Calculated properties

compound  space group  case  method  remark  result
IrInP  #216  -  DFT-LDA  -  lowest q = 0 optical phonon frequency ν_opt (minus sign if imaginary) 97.76 cm⁻¹
half-Heusler ScNiBi  -  -  DFT (PBEsol)  -  Hill-averaged Poisson ratio 0.252; vL (polycrystal) 4.518 km/s; aggregate shear-wave velocity VS 2.600 km/s; θD from elastic constants 319.1 K
ordered In0.25Ga0.25Al0.5N  #156  -0.5% uniaxial strain along [1-100]  PET-OMAD-S (machine-learned potential)  -  V/N 12 Å^3/atom
CdHgSSe  R3m  -1.5% uniaxial strain along [0001], other dimensions held  HSE06 hybrid DFT  -  computed Eg 0.5 eV
MgTe  #225  -  DFT (PBEsol)  -  average high-frequency dielectric constant 8.901
matlockite-type LaOI  -  -  DFT (PBE)  -  εs 12
CdI2-type HfSe2  -  +3% biaxial strain in the (0001) plane  PBE+D3(BJ)  -  V/N 25 Å^3/atom
ordered ZnS0.25Se0.25Te0.5  #156  -  MS2  doubtful: it includes the strain energy of another functional's geometry  ΔHf -0.5 eV atom⁻¹
Ga6AsN5  #157  +2.4% biaxial strain in the (0001) plane  DFT (PBEsol)  -  strain perpendicular to the (0001) plane -1.168 %
GaAl5N6  #38  -  DFT (PBEsol)  -  directionally averaged hole effective mass (harmonic mean) 0.513 m_e
WSiC2  #156  -  PET-MAD-S 1.6 (machine-learned potential)  -  elastic tensor component C44 43.19 GPa; Hill-averaged Poisson ratio 0.346; vL (polycrystal) 6.360 km/s; aggregate shear-wave velocity VS 3.087 km/s; θD from elastic constants 458.7 K
La2MnAlO6  #123  -  DFT (PBE)  -  net magnetization 0.3 μB/atom
W2CoNiSi2  #166  -  SevenNet-l3i5 (machine-learned potential)  -  polycrystalline shear modulus in the Voigt-Reuss-Hill approximation 30.81 GPa; VRH-averaged elastic modulus E 87.00 GPa; elastic tensor component C11 197.4 GPa; elastic tensor component C12 167.6 GPa; elastic tensor component C13 119.5 GPa; elastic tensor component C33 272.4 GPa
ordered In1.5Al0.5NSb  #25  -1.6% uniaxial strain along [010]  DFT (PBEsol)  -  electronic density of states near the Fermi level (within about 0.2 eV) 0.371 states/eV per atom; strain energy per atom 1.283 meV atom⁻¹; axial stress under uniaxial loading (tensile positive) -0.964 GPa
ordered Mg0.5Hg0.5O  #156  -  MACE-MPA-0 (machine-learned potential)  -  compression modulus 84 GPa
ScBiFe2O6  #146  -4.5% biaxial strain in the (0001) plane, other dimensions held  DFT-LDA  -  mean nearest-neighbour distance 1.913 Å; minimum first-shell coordination distance d_min of Bi 2.224 Å; largest Bi–ligand distance in the first coordination shell 2.404 Å